Cu3Au-type PdCu₃ | PET-OMat-S (machine-learned potential) | formation energy per atom -0.11 eV per atom
WMo2 (Fmmm), (001) surface, 20.0 Å film | DFT-PBEsol | average nearest-neighbor distance 2.683 Å | film thickness measured between the outermost atomic centers 17.59 Å | minimum interatomic distance 2.644 Å
RuLaSrBaO₆ (R3) | MACE-MPA-0 (machine-learned potential) | Voigt–Reuss–Hill shear modulus 40.16 GPa | E_VRH 107.8 GPa | highest Γ-point phonon frequency of the simulation cell 695.1 cm^-1 | energy of mixing ΔE_mix (reference states: Ba₂LaRuO₆ and Sr₂LaRuO₆, both in space group R3̄) 8.411 meV per atom | νH 0.343 | polycrystalline longitudinal sound velocity 5.311 km s⁻¹
B27 titanium monosilicide, (100) surface, 9.7 Å thick layer | vdW-DF-C09 | vacuum work function 2.80 eV
NbVC₂ (P6̄m2) | PET-OMat-S (machine-learned potential) | Voigt–Reuss–Hill shear modulus 119.2 GPa | E_VRH 314.8 GPa | c11 469.0 GPa | c12 197.0 GPa | c13 156.5 GPa | c33 690.8 GPa
BiSb3Se2Te4 (Cm), sheet, 1 layer | HSE06@PBE | calculated band gap 1.07 eV
PtSnS₄ (P3m1), Ta_Sn defect (site 1 of 2), on 1 of 6 sublattice sites | PBE+D3(BJ) (remark: doubtful) | net spin magnetization integrated over the cell 0.228 Bohr magnetons | largest on-site spin moment 0.073 Bohr magnetons
Al₂NP (P3m1), (112̄0) surface, 7.0 Å thick layer | PBE+D3 | calculated band gap 1.53 eV